Computed values

lutetium tungsten oxide (LuWO₄) (P2/c), temperature: 300; HSE06; share of the heat-carrying phonons' scattering that is by four-phonon collisions at 300 K by the Boltzmann equation in HSE06: 5.9 %; free path beyond which half of the heat is carried at 300 K by the Boltzmann equation in HSE06: 26.4 nm
Sc5C (R-3m); r²SCAN; density: 3.02 g/cm³; energy above competing phases: 38 meV/atom; cohesive energy: 4.88 eV/atom; states at Fermi level: 0.72 per eV per atom
silver copper tantalum telluride (Ag₂CuTaTe₄) (P-42m); r²SCAN+rVV10; net moment: 0.00 μB/atom
Sc₆Sb₅Te (C2/m); r²SCAN; shear modulus: 43 GPa; Young's modulus: 107 GPa